1. VMn2Al5 (I4/mmm), substitutional Re on the Mn site, 1 in 8: r²SCAN (remark: doubtful) DOS near EF (about ±0.4 eV) 0.414 states/eV per atom, spin polarisation of the electronic states near the Fermi level -23.86 %, net μ_spin per cell 17.83 Bohr magnetons, highest spin magnetic moment among all atomic sites 3.019 Bohr magnetons
2. MnCo7 (P4/mmm), neutral Co vacancy (site 4 of 4), 32-atom cell: PBEsol DOS near EF (about ±0.4 eV) 1.495 states/eV per atom, spin polarisation of the electronic states near the Fermi level -14.56 %, net μ_spin per cell 43.18 Bohr magnetons, highest spin magnetic moment among all atomic sites 1.687 Bohr magnetons